Si dangling-bond defect of the Si_2O≡Si type near the interface of Al$_2$O$_3$ on Si(001), 0.6 Å into the Si from interface 1, the upper (001) face of Si against Al2O3, total charge 0, reaction: Si• + H2O → Si-OH + H / r²SCAN (remark: one path at one site in one model; the released atom ends up bonded, not free; an end point may not be fully relaxed; not checked against measurements) / energy of the final state relative to the neutral dangling bond alone and H2O in the gas -0.69 eV
a Si dangling bond (backed by two Si and one O) near the interface of HfO2 on Si(001), 0.4 Å into the Si from interface 1, the upper (001) face of Si against HfO2, total charge 0, reaction: Si• + H2O → Si-OH + H / LC-ωPBE (remark: one path at one site in one model; the released atom ends up bonded, not free; an end point may not be fully relaxed; not checked against measurements) / energy of the final state relative to the neutral dangling bond alone and H2O in the gas -0.27 eV
threefold-coordinated Si with two O and one Si neighbours and an unpaired dangling bond, near the SiO$_2$/Si(110) interface, 1.4 Å into the amorphous SiO2 from interface 1, total charge 0, reaction: Si• + H2O → Si-OH + H / HSE (remark: one path at one site in one model; the released atom ends up bonded, not free; an end point may not be fully relaxed; not checked against measurements) / energy of the final state relative to the neutral dangling bond alone and H2O in the gas -0.63 eV
near-interface Si dangling bond with three Si back-bonds at HfSiO$_4$/Si(001), 0.6 Å into the Si from interface 1, the upper (001) face of Si against HfSiO4, total charge 0, reaction: Si• + H2O → Si-OH + H / RPBE (remark: one path at one site in one model; the released atom ends up bonded, not free; an end point may not be fully relaxed; the path dips below its end; the products have a lower arrangement; not checked against measurements) / energy of the final state relative to the neutral dangling bond alone and H2O in the gas 0.60 eV